DFT results

Within DFT-PBEsol, Zn substituting for Ni in MnNi2Al4 [R-3m] (1 in 8) is found to have a substitution energy of 1.2 eV.

H on the O site (H(O)) in scheelite-type strontium molybdate (6.25% H-doped) was studied in DFT (LDA), where its calculated widest gap near the Fermi level equals 3.232 eV and its calculated gap between filled and empty levels equals 0.380 eV.

Ti on the vanadium site (Ti(V)) in GaAgV [P4/nmm] (substituted fraction x = 1/8) was studied in GAM, where its density of states within about 0.4 eV of the Fermi level equals 0.533 states/eV per atom.

Within DFT-PBEsol, Mn on the Nb site (Mn(Nb)) in diniobium carbide [P-3m1] (substituted fraction x = 1/18) is found to have a density of states within about 0.4 eV of the Fermi level of 0.510 states/eV per atom, a spin polarisation near the Fermi level of -1.23 % and a largest spin moment on one atom of 1.386 μB.

Within DFT-HSE06, Sr4SbBr5 [C2/m] is found to have a shortest distance between two atoms of 3.061 Å.

Ni2CuSb [Fm-3m] was studied in DFT (LDA), where its density of states within about 0.4 eV of the Fermi level equals 0.523 states/eV per atom.

Within rVV10, an atomically thin sheet of VZr2S4Te2 [Cm] (1-layer slab) is found to have a cleavage energy of 0.3 J/m2.

Within DFT-r2SCAN, Ni on the Co site (Ni(Co)) in CoLaC2 [Amm2] (substituted fraction x = 1/8) is found to have a substitution energy of -0.4 eV.